| Compound | Case | Functional | Remark | Result |
|---|---|---|---|---|
| H_i in a-In-Zn-O (In:Zn = 1:2) | mean of the values at the individual sites | HSE06 (relaxed in HSE06) + transition-state theory with r²SCAN prefactors | a learned potential made the glass; not checked against measurements; in r2SCAN it would probably ionise first at some sites; a larger cell would probably lower r2SCAN's barrier at some sites | log10(rate/s⁻¹) at T = 100 °C, metal-bound H hopping to another metal by the lowest-barrier path, charge -1 3.8; log10(rate/s⁻¹) at T = 250 °C, metal-bound H hopping to another metal by the lowest-barrier path, charge -1 6.4; log10(rate/s⁻¹) at T = 400 °C, metal-bound H hopping to another metal by the lowest-barrier path, charge -1 7.9 |
| V_O filled by one H in amorphous InGaZnO4 (cooling rate = 3 K/ps) | mean of the values at the individual sites | HISS + transition-state theory with r²SCAN prefactors | a learned potential made the glass; not checked against measurements; in r2SCAN it would probably ionise first at some sites | log10 of the rate in Hz at 100 °C for the lowest-barrier hop that takes H off a metal and into a hydroxyl, charge +1 -6.5; log10 of the rate in Hz at 250 °C for the lowest-barrier hop that takes H off a metal and into a hydroxyl, charge +1 -0.8; log10 of the rate in Hz at 400 °C for the lowest-barrier hop that takes H off a metal and into a hydroxyl, charge +1 2.4 |
| O vacancy in amorphous In–Ga–Zn–O with a cation ratio In:Ga:Zn of 1:1:2 | mean of the values at the individual sites | DD-PBE0 + transition-state theory with r²SCAN prefactors | a learned potential made the glass; not checked against measurements; in r2SCAN it would probably ionise first at most sites; a larger cell would probably lower r2SCAN's barrier at some sites | order of magnitude (log10) of the per-second rate of the vacancy's lowest-barrier move at 100 °C, charge state 0 -11.7; order of magnitude (log10) of the per-second rate of the vacancy's lowest-barrier move at 250 °C, charge state 0 -4.3; order of magnitude (log10) of the per-second rate of the vacancy's lowest-barrier move at 400 °C, charge state 0 -0.3 |
| an O vacancy in amorphous In-Zn oxide (In:Zn = 1:5) | mean over sites | HSE06 (relaxed in HSE06) + transition-state theory with r²SCAN prefactors | a learned potential made the glass; not checked against measurements | order of magnitude (log10) of the per-second rate of the vacancy's lowest-barrier move at 100 °C, charge state +2 4.2; order of magnitude (log10) of the per-second rate of the vacancy's lowest-barrier move at 250 °C, charge state +2 6.7; order of magnitude (log10) of the per-second rate of the vacancy's lowest-barrier move at 400 °C, charge state +2 8.1 |
| substitutional H on an O site in amorphous gallium zinc oxide (Ga/Zn = 1/5) | mean of the values at the individual sites | DD-PBE0 + transition-state theory with r²SCAN prefactors | a learned potential made the glass; not checked against measurements | log10 of the rate in Hz at 100 °C for the lowest-barrier hop that takes H off a metal and into a hydroxyl, charge +1 -4.7; log10 of the rate in Hz at 250 °C for the lowest-barrier hop that takes H off a metal and into a hydroxyl, charge +1 0.3; log10 of the rate in Hz at 400 °C for the lowest-barrier hop that takes H off a metal and into a hydroxyl, charge +1 3.2 |
| interstitial molecular H2 in amorphous In-Ga-Zn-O with In:Ga:Zn of 2:1:2 | mean across sites adjacent to voids | r²SCAN + transition-state theory | a learned potential made the glass; not checked against measurements | log10 of the lowest-barrier hop rate per second, H2 → H on metal + hydroxyl, charge 0, 100 °C 7.6; log10 of the lowest-barrier hop rate per second, H2 → H on metal + hydroxyl, charge 0, 250 °C 8.8; log10 of the lowest-barrier hop rate per second, H2 → H on metal + hydroxyl, charge 0, 400 °C 9.5 |
| interstitial H in amorphous In-Ga-Zn oxide (In:Ga:Zn = 3:1:2) | mean over sites | HSE06 (relaxed in HSE06) + transition-state theory with r²SCAN prefactors | a learned potential made the glass; not checked against measurements; only 8 of 28 sites gave a value; in r2SCAN it would probably ionise first at some sites; a larger cell would probably lower r2SCAN's barrier at most sites | log10 of the rate in Hz at 100 °C for the lowest-barrier hop that takes H off a metal and into a hydroxyl, charge -1 -2.6; log10 of the rate in Hz at 250 °C for the lowest-barrier hop that takes H off a metal and into a hydroxyl, charge -1 1.9; log10 of the rate in Hz at 400 °C for the lowest-barrier hop that takes H off a metal and into a hydroxyl, charge -1 4.5 |
| H interstitial in amorphous In-Ga-Zn-O (In:Ga:Zn = 1:3:6) | mean of the values at the individual sites | HSE06 + transition-state theory with r²SCAN prefactors | a learned potential made the glass; not checked against measurements | common logarithm of the proton jump frequency in s⁻¹ from one O to another over the lowest barrier, charge state +1, at 100 °C 4.5; common logarithm of the proton jump frequency in s⁻¹ from one O to another over the lowest barrier, charge state +1, at 250 °C 7.0; common logarithm of the proton jump frequency in s⁻¹ from one O to another over the lowest barrier, charge state +1, at 400 °C 8.4 |
| interstitial H in amorphous In-Ga-Zn oxide (In:Ga:Zn = 1:3:2) | mean over sites | HSE06 (relaxed in HSE06) + transition-state theory with r²SCAN prefactors | a learned potential made the glass; not checked against measurements; in r2SCAN it would probably ionise first at some sites | log10(rate/s⁻¹) at T = 100 °C, metal-bound H hopping to another metal by the lowest-barrier path, charge -1 2.2; log10(rate/s⁻¹) at T = 250 °C, metal-bound H hopping to another metal by the lowest-barrier path, charge -1 5.2; log10(rate/s⁻¹) at T = 400 °C, metal-bound H hopping to another metal by the lowest-barrier path, charge -1 6.7 |
| H interstitial in amorphous In-Ga-Zn-O (In:Ga:Zn = 2:1:3) | mean of the values at the individual sites | r²SCAN + transition-state theory | a learned potential made the glass; not checked against measurements | common logarithm of the proton jump frequency in s⁻¹ from one O to another over the lowest barrier, charge state +1, at 100 °C 6.8; common logarithm of the proton jump frequency in s⁻¹ from one O to another over the lowest barrier, charge state +1, at 250 °C 8.4; common logarithm of the proton jump frequency in s⁻¹ from one O to another over the lowest barrier, charge state +1, at 400 °C 9.5 |
| amorphous In-Ga-O (In:Ga = 1:5) containing one interstitial H2 molecule | mean across sites adjacent to voids | r²SCAN + transition-state theory | a learned potential made the glass; not checked against measurements | log10 of the lowest-barrier hop rate per second for H2 migration, charge 0, at 100 °C -1.4; log10 of the lowest-barrier hop rate per second for H2 migration, charge 0, at 250 °C 2.5; log10 of the lowest-barrier hop rate per second for H2 migration, charge 0, at 400 °C 4.6 |
| interstitial H2 in a-Ga2O3 | mean across sites adjacent to voids | HSE06 + transition-state theory with r²SCAN prefactors | a learned potential made the glass; not checked against measurements | log10 of the lowest-barrier hop rate per second, H2 → H on metal + hydroxyl, charge 0, 100 °C 0.2; log10 of the lowest-barrier hop rate per second, H2 → H on metal + hydroxyl, charge 0, 250 °C 3.5; log10 of the lowest-barrier hop rate per second, H2 → H on metal + hydroxyl, charge 0, 400 °C 5.4 |
| interstitial molecular H2 in amorphous In-Ga-Zn-O with In:Ga:Zn of 5:1:3 | mean across sites adjacent to voids | HISS + transition-state theory with r²SCAN prefactors | a learned potential made the glass; not checked against measurements | log10 of the lowest-barrier hop rate per second for H2 migration, charge 0, at 100 °C -4.5; log10 of the lowest-barrier hop rate per second for H2 migration, charge 0, at 250 °C 0.3; log10 of the lowest-barrier hop rate per second for H2 migration, charge 0, at 400 °C 3.0 |
| O vacancy occupied by a single H atom in amorphous In-Ga-Zn-O (In:Ga:Zn = 1:2:1) | mean of the values at the individual sites | DD-PBE0 + transition-state theory with r²SCAN prefactors | a learned potential made the glass; not checked against measurements; in r2SCAN it would probably ionise first at some sites | log10 of the rate in Hz at 100 °C for the lowest-barrier hop that takes H off a metal and into a hydroxyl, charge +1 -3.7; log10 of the rate in Hz at 250 °C for the lowest-barrier hop that takes H off a metal and into a hydroxyl, charge +1 1.2; log10 of the rate in Hz at 400 °C for the lowest-barrier hop that takes H off a metal and into a hydroxyl, charge +1 3.9 |
| amorphous Ga-Zn-O (Ga:Zn = 2:1) containing one interstitial H2 molecule | mean across sites adjacent to voids | HSE06 + transition-state theory with r²SCAN prefactors | a learned potential made the glass; not checked against measurements | log10 of the lowest-barrier hop rate per second for H2 migration, charge 0, at 100 °C 0.9; log10 of the lowest-barrier hop rate per second for H2 migration, charge 0, at 250 °C 4.1; log10 of the lowest-barrier hop rate per second for H2 migration, charge 0, at 400 °C 5.8 |
| O vacancy in amorphous In–Ga–Zn–O with a cation ratio In:Ga:Zn of 1:4:1 | mean of the values at the individual sites | DD-PBE0 + transition-state theory with r²SCAN prefactors | a learned potential made the glass; not checked against measurements; in r2SCAN it would probably ionise first at most sites; a larger cell would probably lower r2SCAN's barrier at most sites | order of magnitude (log10) of the per-second rate of the vacancy's lowest-barrier move at 100 °C, charge state 0 -14.2; order of magnitude (log10) of the per-second rate of the vacancy's lowest-barrier move at 250 °C, charge state 0 -6.1; order of magnitude (log10) of the per-second rate of the vacancy's lowest-barrier move at 400 °C, charge state 0 -1.6 |
| amorphous In-Zn-O (In:Zn = 1:3) containing one interstitial H2 molecule | mean across sites adjacent to voids | HSE06 (relaxed in HSE06) + transition-state theory with r²SCAN prefactors | a learned potential made the glass; not checked against measurements | log10 of the lowest-barrier hop rate per second, H2 → H on metal + hydroxyl, charge 0, 100 °C 8.1; log10 of the lowest-barrier hop rate per second, H2 → H on metal + hydroxyl, charge 0, 250 °C 9.3; log10 of the lowest-barrier hop rate per second, H2 → H on metal + hydroxyl, charge 0, 400 °C 9.9 |
| O vacancy occupied by a single H atom in amorphous In-Ga-Zn-O (In:Ga:Zn = 2:1:1) | mean of the values at the individual sites | HSE06 + transition-state theory with r²SCAN prefactors | a learned potential made the glass; not checked against measurements | log10 of the rate in Hz at 100 °C for the lowest-barrier hop that takes H off a metal and into a hydroxyl, charge +1 -2.5; log10 of the rate in Hz at 250 °C for the lowest-barrier hop that takes H off a metal and into a hydroxyl, charge +1 2.0; log10 of the rate in Hz at 400 °C for the lowest-barrier hop that takes H off a metal and into a hydroxyl, charge +1 4.5 |
| substitutional H on an O site in amorphous indium gallium oxide (In/Ga = 1/1) | mean of the values at the individual sites | HISS + transition-state theory with r²SCAN prefactors | a learned potential made the glass; not checked against measurements; in r2SCAN it would probably ionise first at some sites | log10 of the rate in Hz at 100 °C for the lowest-barrier hop that takes H off a metal and into a hydroxyl, charge +1 -4.3; log10 of the rate in Hz at 250 °C for the lowest-barrier hop that takes H off a metal and into a hydroxyl, charge +1 0.6; log10 of the rate in Hz at 400 °C for the lowest-barrier hop that takes H off a metal and into a hydroxyl, charge +1 3.4 |
| H interstitial in amorphous In-Ga-Zn-O (In:Ga:Zn = 1:1:4) | mean of the values at the individual sites | HSE06 + transition-state theory with r²SCAN prefactors | a learned potential made the glass; not checked against measurements; in r2SCAN it would probably ionise first at some sites | log10(rate/s⁻¹) at T = 100 °C, metal-bound H hopping to another metal by the lowest-barrier path, charge -1 3.4; log10(rate/s⁻¹) at T = 250 °C, metal-bound H hopping to another metal by the lowest-barrier path, charge -1 6.1; log10(rate/s⁻¹) at T = 400 °C, metal-bound H hopping to another metal by the lowest-barrier path, charge -1 7.7 |
| an interstitial H2 molecule in amorphous Ga-Zn oxide (Ga:Zn = 1:2) | mean over sites beside voids | r²SCAN + transition-state theory | a learned potential made the glass; not checked against measurements | log10 of the lowest-barrier hop rate per second for H2 migration, charge 0, at 100 °C 0.1; log10 of the lowest-barrier hop rate per second for H2 migration, charge 0, at 250 °C 3.5; log10 of the lowest-barrier hop rate per second for H2 migration, charge 0, at 400 °C 5.4 |
| O vacancy occupied by two H in amorphous Ga-Zn oxide with Ga:Zn = 1:1 | mean of the values at the individual sites | r²SCAN + transition-state theory | a learned potential made the glass; not checked against measurements | lg of the lowest-barrier 2 metal–H → H2 rate in s⁻¹, 0 charge state, 100 °C -4.0; lg of the lowest-barrier 2 metal–H → H2 rate in s⁻¹, 0 charge state, 250 °C 1.1; lg of the lowest-barrier 2 metal–H → H2 rate in s⁻¹, 0 charge state, 400 °C 3.9 |
| an O vacancy holding one H in amorphous In-Ga oxide (In:Ga = 3:1) | mean over sites | HSE06 (relaxed in HSE06) + transition-state theory with r²SCAN prefactors | a learned potential made the glass; not checked against measurements; in r2SCAN it would probably ionise first at some sites | log10 of the rate in Hz at 100 °C for the lowest-barrier hop that takes H off a metal and into a hydroxyl, charge +1 -1.8; log10 of the rate in Hz at 250 °C for the lowest-barrier hop that takes H off a metal and into a hydroxyl, charge +1 2.5; log10 of the rate in Hz at 400 °C for the lowest-barrier hop that takes H off a metal and into a hydroxyl, charge +1 4.9 |
| O vacancy occupied by two H in amorphous In-Zn oxide with In:Zn = 5:1 | mean of the values at the individual sites | HISS + transition-state theory with r²SCAN prefactors | a learned potential made the glass; not checked against measurements; a larger cell would probably lower r2SCAN's barrier at some sites | log10 of the per-second rate, lowest barrier, for 2 M–H → M–H + hydroxyl at charge 0 and 100 °C -2.9; log10 of the per-second rate, lowest barrier, for 2 M–H → M–H + hydroxyl at charge 0 and 250 °C 1.7; log10 of the per-second rate, lowest barrier, for 2 M–H → M–H + hydroxyl at charge 0 and 400 °C 4.3 |
| amorphous Ga-Zn-O (Ga:Zn = 5:1) containing one interstitial H2 molecule | mean across sites adjacent to voids | HSE06 + transition-state theory with r²SCAN prefactors | a learned potential made the glass; not checked against measurements | log10 of the lowest-barrier hop rate per second, H2 → H on metal + hydroxyl, charge 0, 100 °C 0.6; log10 of the lowest-barrier hop rate per second, H2 → H on metal + hydroxyl, charge 0, 250 °C 3.8; log10 of the lowest-barrier hop rate per second, H2 → H on metal + hydroxyl, charge 0, 400 °C 5.6 |
| O vacancy occupied by a single H atom in amorphous In-Ga-Zn-O (In:Ga:Zn = 2:3:1) | mean of the values at the individual sites | HSE06 (relaxed in HSE06) + transition-state theory with r²SCAN prefactors | a learned potential made the glass; not checked against measurements; in r2SCAN it would probably ionise first at some sites | log10(rate/s⁻¹) at T = 100 °C, metal-bound H hopping to another metal by the lowest-barrier path, charge +1 -4.3; log10(rate/s⁻¹) at T = 250 °C, metal-bound H hopping to another metal by the lowest-barrier path, charge +1 0.6; log10(rate/s⁻¹) at T = 400 °C, metal-bound H hopping to another metal by the lowest-barrier path, charge +1 3.4 |
| interstitial molecular H2 in amorphous In-Ga-Zn-O with In:Ga:Zn of 3:2:1 | mean across sites adjacent to voids | HSE06 (relaxed in HSE06) + transition-state theory with r²SCAN prefactors | a learned potential made the glass; not checked against measurements | log10 of the lowest-barrier hop rate per second for H2 migration, charge 0, at 100 °C -3.2; log10 of the lowest-barrier hop rate per second for H2 migration, charge 0, at 250 °C 1.2; log10 of the lowest-barrier hop rate per second for H2 migration, charge 0, at 400 °C 3.6 |
| V_OH defect (one H inside an O vacancy) in amorphous In2O3 | mean of the values at the individual sites | r²SCAN + transition-state theory | a learned potential made the glass; not checked against measurements; in r2SCAN it would probably ionise first at some sites | log10 of the rate in Hz at 100 °C for the lowest-barrier hop that takes H off a metal and into a hydroxyl, charge +1 -1.7; log10 of the rate in Hz at 250 °C for the lowest-barrier hop that takes H off a metal and into a hydroxyl, charge +1 2.5; log10 of the rate in Hz at 400 °C for the lowest-barrier hop that takes H off a metal and into a hydroxyl, charge +1 4.9 |
| interstitial H in amorphous In-Ga-Zn oxide (In:Ga:Zn = 2:2:1) | mean over sites | HSE06 + transition-state theory with r²SCAN prefactors | a learned potential made the glass; not checked against measurements; only 11 of 32 sites gave a value; in r2SCAN it would probably ionise first at some sites; a larger cell would probably lower r2SCAN's barrier at most sites | log10 of the rate in Hz at 100 °C for the lowest-barrier hop that takes H off a metal and into a hydroxyl, charge -1 -1.7; log10 of the rate in Hz at 250 °C for the lowest-barrier hop that takes H off a metal and into a hydroxyl, charge -1 2.6; log10 of the rate in Hz at 400 °C for the lowest-barrier hop that takes H off a metal and into a hydroxyl, charge -1 5.0 |
| substitutional H on an O site in amorphous indium gallium oxide (In/Ga = 1/2) | mean of the values at the individual sites | DD-PBE0 + transition-state theory with r²SCAN prefactors | a learned potential made the glass; not checked against measurements | log10 of the rate in Hz at 100 °C for the lowest-barrier hop that takes H off a metal and into a hydroxyl, charge +1 -3.3; log10 of the rate in Hz at 250 °C for the lowest-barrier hop that takes H off a metal and into a hydroxyl, charge +1 1.5; log10 of the rate in Hz at 400 °C for the lowest-barrier hop that takes H off a metal and into a hydroxyl, charge +1 4.1 |
| H_i in a-In-Zn-O (In:Zn = 1:1) | mean of the values at the individual sites | HSE06 + transition-state theory with r²SCAN prefactors | a learned potential made the glass; not checked against measurements; in r2SCAN it would probably ionise first at some sites; a larger cell would probably lower r2SCAN's barrier at some sites | log10(rate/s⁻¹) at T = 100 °C, metal-bound H hopping to another metal by the lowest-barrier path, charge -1 2.3; log10(rate/s⁻¹) at T = 250 °C, metal-bound H hopping to another metal by the lowest-barrier path, charge -1 5.4; log10(rate/s⁻¹) at T = 400 °C, metal-bound H hopping to another metal by the lowest-barrier path, charge -1 7.0 |
| O vacancy occupied by a single H atom in amorphous In-Ga-Zn-O (In:Ga:Zn = 3:1:1) | mean of the values at the individual sites | HSE06 (relaxed in HSE06) + transition-state theory with r²SCAN prefactors | a learned potential made the glass; not checked against measurements; in r2SCAN it would probably ionise first at some sites | log10 of the rate in Hz at 100 °C for the lowest-barrier hop that takes H off a metal and into a hydroxyl, charge +1 -0.7; log10 of the rate in Hz at 250 °C for the lowest-barrier hop that takes H off a metal and into a hydroxyl, charge +1 3.2; log10 of the rate in Hz at 400 °C for the lowest-barrier hop that takes H off a metal and into a hydroxyl, charge +1 5.5 |